Calculated properties

MACE-MPA-0 (machine-learned potential) run on Pd4Te (palladium telluride) (P-421c, no. 114), (001) slab, film 11.5 angstroms in thickness finished: specific surface energy = 0.95 J/m2
HSE12s run on Co2Pt3 (I4/mmm), (110) surface, 7.6 Å film (remark: doubtful: it includes the strain energy of another functional's geometry) finished: specific surface energy = 1.88 J/m2
DFT-LDA run on NaTl2AlF6 (sodium thallium aluminum fluoride) (Fm-3m, no. 225), (110) slab, film 8.8 angstroms in thickness (remark: doubtful: it includes the strain energy of another functional's geometry) finished: specific surface energy = 0.49 J/m2
HSE06 hybrid DFT run on Hf2PtSi2 (hafnium platinum silicide) (P4/mbm, no. 127), (100) slab, film 9.5 angstroms in thickness (remark: doubtful: it includes the strain energy of another functional's geometry) finished: specific surface energy = 2.04 J/m2
DFT (PBEsol) run on RuCo4Ni (Amm2), (010) surface, 5.0 Å film finished: specific surface energy = 3.02 J/m2
HISS run on BaPd2Au intermetallic (R-3m, no. 166), (11-20) slab, film 6.9 angstroms in thickness (remark: doubtful: it includes the strain energy of another functional's geometry) finished: specific surface energy = 0.81 J/m2
r2SCAN+rVV10 run on NbAlC (niobium aluminum carbide) (P4/nmm, no. 129), (110) slab, film 8.9 angstroms in thickness finished: specific surface energy = 1.50 J/m2
r2SCAN meta-GGA run on Sc3Zn4Si2 (P-62m), (10-10) surface, 22.2 Å film finished: specific surface energy = 1.59 J/m2
r2SCAN meta-GGA run on anti-CdCl2-type Cs2O(11-20) surface (R-3m, no. 166), film 6.2 angstroms in thickness finished: specific surface energy = 0.25 J/m2
r2SCAN meta-GGA run on Fe2Ge (iron germanide) (I4/mmm, no. 139), (100) slab, film 7.6 angstroms in thickness finished: specific surface energy = 1.67 J/m2
DFT (PBEsol) run on Cu2STe (I-42d), (110) surface, 5.8 Å film finished: specific surface energy = 0.45 J/m2
HSE06 hybrid DFT run on Zr6SiSb2(10-10) surface (P-62m, no. 189), film 6.5 angstroms in thickness (remark: doubtful: it includes the strain energy of another functional's geometry) finished: specific surface energy = 1.61 J/m2
r2SCAN meta-GGA run on Co2PdNi2 intermetallic (I4/mmm, no. 139), (001) slab, film 8.8 angstroms in thickness finished: specific surface energy = 2.36 J/m2
r2SCAN meta-GGA run on YMn4Si2 (yttrium manganese silicide) (Cmmm, no. 65), (110) slab, film 14.7 angstroms in thickness finished: specific surface energy = 2.62 J/m2
PET-MAD-S 1.6 (machine-learned potential) run on NaTaN2 (sodium tantalum nitride) (I-42d, no. 122), (110) slab, film 7.5 angstroms in thickness finished: specific surface energy = 1.94 J/m2
HSE06 hybrid DFT run on Y2VAsO8 (I-4m2), (100) surface, 3.5 Å film finished: specific surface energy = 0.66 J/m2
HSE06 hybrid DFT run on In4PSb3(11-20) surface (R3m, no. 160), film 6.7 angstroms in thickness (remark: doubtful: it includes the strain energy of another functional's geometry) finished: specific surface energy = 0.45 J/m2
r2SCAN+rVV10 run on Hf2NiSi2 (hafnium nickel silicide) (C2/m, no. 12), (010) slab, film 7.7 angstroms in thickness finished: specific surface energy = 2.78 J/m2
PET-OMat-S (machine-learned potential) run on NbRhCuIn intermetallic (F-43m, no. 216), (110) slab, film 4.4 angstroms in thickness finished: specific surface energy = 1.37 J/m2
PET-OMat-S (machine-learned potential) run on FeCo3Ni4 (R3m), (11-20) surface, 4.9 Å film finished: specific surface energy = 2.41 J/m2
SevenNet-0 (machine-learned potential) run on ErCuPb (P63mc), (10-10) surface, 3.9 Å film finished: specific surface energy = 1.01 J/m2
HSE12s run on Ti3Ge (titanium germanide) (Cmcm, no. 63), (001) slab, film 9.1 angstroms in thickness (remark: doubtful: it includes the strain energy of another functional's geometry) finished: specific surface energy = 2.19 J/m2
DFT (PBEsol) run on ZrMoGe (Pnma), (010) surface, 3.5 Å film finished: specific surface energy = 2.28 J/m2
HSE06 hybrid DFT run on rhombohedral V2O3(10-11) surface, film 6.0 angstroms in thickness (remark: doubtful: it includes the strain energy of another functional's geometry) finished: specific surface energy = 1.80 J/m2